Computed values

With DFT-LDA, we obtain for Pt2Mo-type Ni₂V (Immm) (+3.6% biaxial strain in the (001) plane, other dimensions held) a density of states within about 0.2 eV of the Fermi level of 0.977 states/eV per atom and a mean Fermi velocity of 3.172 10⁵ m/s.
Calculations on Sc3Pd2Hg (P4/mmm) with BEEF-vdW yield a density of states within about 0.2 eV of the Fermi level of 0.816 states/eV per atom.
Calculations on Cr₂VRu₂N₅ (R3m) with mBEEF (remark: doubtful) yield a density of states within about 0.2 eV of the Fermi level of 0.566 states/eV per atom, a spin polarisation near the Fermi level of -28.98 % and a largest spin moment on one atom of 2.781 μB.
Calculations on NiAs-type ScTe (P6₃/mmc) with HSE yield a density of states within about 0.2 eV of the Fermi level of 0.471 states/eV per atom.
With HSEsol, we obtain for IrPtBa₂Sb₂ (P-6m2) a density of states within about 0.2 eV of the Fermi level of 0.602 states/eV per atom.
Calculations on AlCuAgCo (Pmmm) with r²SCAN (remark: doubtful: a missing or small moment may come from starting with too little spin, or none) yield a density of states within about 0.2 eV of the Fermi level of 0.517 states/eV per atom and a mean Fermi velocity of 3.260 10⁵ m/s.
Calculations on ZrVCN (R3m) (+1% uniaxial strain along [0001], other dimensions held) with TPSS yield a density of states within about 0.2 eV of the Fermi level of 0.453 states/eV per atom, a mean Fermi velocity of 3.949 10⁵ m/s, an energy relative to the unstrained cell of 1.483 meV/atom and a uniaxial stress, positive in tension of 4.694 GPa.
With PBEsol+SOC, we obtain for GaCo₄Hf₃ (P4/mmm) a density of states within about 0.2 eV of the Fermi level of 0.832 states/eV per atom, a largest spin moment on one atom of 0.421 μB and a largest orbital moment on one atom, in size of 0.028 μB.
With HSE, we obtain for Sn₄CuPt₃Ba₂ (P-4m2) (+1.5% uniaxial strain along [001]) a density of states within about 0.2 eV of the Fermi level of 0.419 states/eV per atom, an energy relative to the unstrained cell of 1.138 meV/atom and a uniaxial stress, positive in tension of 1.142 GPa.
Calculations on TaPCl (Cm) with HSE06+D3(BJ) yield a density of states within about 0.2 eV of the Fermi level of 0.163 states/eV per atom.
With GGA-PBEsol, we obtain for Bi₄In₂Ba₃ (C2/m) (+1.5% uniaxial strain along [001]) a density of states within about 0.2 eV of the Fermi level of 0.228 states/eV per atom, an energy relative to the unstrained cell of 0.441 meV/atom and a uniaxial stress, positive in tension of 0.352 GPa.
Calculations on V₂PtS₆ (C2/m) (+2% uniaxial strain along [010]) with vdW-DF yield a density of states within about 0.2 eV of the Fermi level of 0.192 states/eV per atom.